Simulation summary

Calculations on Y8Ge5C2 (space group I-4, tetragonal) with r²SCAN, from the Fermi surface yield a mean plasma frequency of 1.78 eV. Calculations on ThC2 (thorium dicarbide) (space group C2/c, monoclinic) with r²SCAN+rVV10, from the Fermi surface yield a mean plasma frequency of 4.86 eV. Calculations on Cs3Zr4Se8 (space group R3m, rhombohedral) with PBEsol, from the Fermi surface yield a mean plasma frequency of 3.00 eV. Calculations on Zr3Ni20P6 (space group Fm-3m, cubic) with r²SCAN, from the Fermi surface yield a mean plasma frequency of 1.69 eV. Calculations on Co3RhN (space group Pm-3m) with r²SCAN, from the Fermi surface yield a mean plasma frequency of 4.25 eV. Calculations on Ti2Rh (space group I4/mmm, tetragonal) with r²SCAN, from the Fermi surface yield a mean plasma frequency of 3.98 eV. Calculations on ThOs2Si2 (space group I4/mmm, tetragonal) with r²SCAN, from the Fermi surface yield a mean plasma frequency of 4.30 eV. With PBE, from the Fermi surface, we obtain for Y3Sc3ReTe2 (space group P-62m, hexagonal) a mean plasma frequency of 1.79 eV. With r²SCAN+rVV10, from the Fermi surface, we obtain for La2ThB6C3 (space group R-3m, rhombohedral) a mean plasma frequency of 4.00 eV. Calculations on YAgHg (space group Pmmm, orthorhombic) with r²SCAN+rVV10, from the Fermi surface yield a mean plasma frequency of 4.04 eV. Calculations on MnRuP (space group P-62m) with r²SCAN, from the Fermi surface yield a mean plasma frequency of 3.03 eV. With r²SCAN, from the Fermi surface, we obtain for Ni2BeGa (space group Fm-3m) a mean plasma frequency of 7.17 eV.